Calculated properties

crystal  space group  system  functional  remark  result  experimental value
rhombohedral HgZnSSe  R3m  (11$\bar{2}$0) surface plane, 6.2 Å film  PBE  -  surface energy 0.26 J/m2  -
cubic AgBr  F$\bar{4}$3m  -  AM05  -  longitudinal speed of sound in a polycrystal 2.708 km/s; transverse speed of sound in a polycrystal 0.896 km/s; elastic Debye temperature 97.45 K  AgBr (Fm-3m): longitudinal speed of sound 3.06 km/s (low temperature, LA phonon velocity near zone centre), Debye temperature 144 K (298 K, calorimetric, fitted to room-temperature data)
VN  P63/mmc  (10-10) surface, 4.8 Å film  r2SCAN  doubtful: it includes the strain energy of another functional's geometry  surface energy 2.31 J/m2  -
orthorhombic ZnO  Imm2  neutral Zn vacancy, under -4.5% of biaxial strain in the (110) plane, 32-atom cell, O-rich  PBEsol  -  defect formation energy 2.38 eV  -
TiPBr  P3m1  sheet, 5 layers  r²SCAN+D3(BJ)  doubtful  work function 4.12 eV  -
w-BN  P6$_3$mc  (10$\bar{1}$0) surface plane, 6.6 Å film  PET-MAD-S 1.6 (machine-learned potential)  -  surface energy -0.49 J/m2  -
hexagonal Mo$_3$CrN$_4$  P$\bar{6}$m2  (11$\bar{2}$0) surface plane, 4.2 Å film  LDA  doubtful: it includes the strain energy of another functional's geometry  surface energy 2.93 J/m2  -
MoSeTe  P-6m2  neutral Mo-on-Te antisite, 24-atom cell  rev-vdW-DF2  doubtful  net spin moment of the cell 0.225 μB; largest spin moment on one atom 0.110 μB  -